Calculated properties

At the DFT-PBEsol level, monoclinic AgBi2O3F (P21/m) shows a calculated minimum direct band gap of 1.736 eV.